Sr3Au4In4 (Immm) by DFT (r2SCAN) → NN Au–In separation 2.83 Å, NN Sr–Au separation 3.33 Å
monoclinic NbMnO₄ (C2/m) by r²SCAN+U → elastic modulus c11 268 GPa, elastic modulus c12 137 GPa, elastic modulus c13 74.3 GPa, elastic modulus c22 276 GPa, elastic modulus c23 92.4 GPa, elastic modulus c33 197 GPa
trigonal OsPaCrO₆ (P3̄1c) by r²SCAN+U → μ0M 0.11 T
tetragonal Fe₃MnHf₄ (P4/mmm) by DFT (r2SCAN) → μ0M 0.13 T, spin polarization P at the Fermi energy -40 %
Pd8PtBi2 (Immm) by DFT (r2SCAN) → electron occupation of the 4d subshell per palladium atom 9.3, occupied Pd 4d band center relative to the Fermi level -2.64 eV, electron occupation of the 5d subshell per platinum atom 9.1, occupied Pt 5d band center relative to the Fermi level -2.63 eV, electron occupation of the 6s subshell per bismuth atom 1.7, occupied Bi 6s band center relative to the Fermi level -11.43 eV
tetragonal HfMg₄Y₅ (P4/mmm) by DFT (r2SCAN) → net magnetization 0.07 Bohr magnetons per atom
SrGe3S4 (Pm) by DFT (r2SCAN) → energy separation ΔE to the next valence band 0.02 eV
monoclinic C₁₀H₆F₄O₄ (P2₁/c) by r²SCAN+SOC → hole-band spin splitting 0.00 meV, valence-band spin-splitting coefficient α 0.00 eV Å, spin splitting of the conduction band 0.00 meV, conduction-band spin-splitting coefficient α 0.00 eV Å
tetragonal ZnCo₄Hf₅ (P4/mmm) by DFT (r2SCAN) → 5d-projected local density of states at the Fermi level per eV per hafnium atom 0.51, 3d-projected local density of states at the Fermi level per eV per cobalt atom 0.16, 3d-projected local density of states at the Fermi level per eV per zinc atom 0.013
Cu2Au8Al3 (Cmmm) by DFT (r2SCAN) → lightness in the CIE L*a*b* color space 90, CIELAB red-green coordinate a* 2, b* coordinate in CIELAB colour space 6, C*ab 7
monoclinic CoO₂ (C2/m) by r²SCAN+U+rVV10 shifted to the HSE06 gap → zero-frequency electronic refractive index 2.83, electronic dielectric constant 8.04, refractive index at a wavelength of 589 nm 3.18, optical birefringence (λ → ∞) 0.696, birefringence at 589 nm 0.882, absorption threshold for vertical transitions at α = 1 μm⁻¹ 2.83 eV
PdIn2Ga3 (P63/mmc) by DFT (r2SCAN) → main component Vzz of the EFG tensor at Pd -2.35 ×10²¹ V/m², ηQ(Pd) 0.00, modulus of the palladium nuclear quadrupole coupling e²Qq/h 37.5 MHz, highest-frequency Pd NQR line 11.2 MHz, main component Vzz of the EFG tensor at In 1.37 ×10²¹ V/m², ηQ(In) 0.00
monoclinic Ba₄GeSb (C2/c) by DFT (r2SCAN) → μ0M 0.039 T, spin polarization P at the Fermi energy -34 %
tetragonal Ga₂Rh₂SrB (P4/mmm) by DFT (r2SCAN) → average volume per atom 16.8 Å^3/atom
orthorhombic U₂PtS₄ (Fdd2) by r²SCAN shifted to the HSE06 gap → na(589 nm) 3.49, refractive index at 589 nm for light polarized along b 3.72, c-axis refractive index at 589 nm 3.17
monoclinic LiCm₂RuO₆ (P2₁/c) by hybrid DFT (HSE06) → calculated E_gap 2.31 eV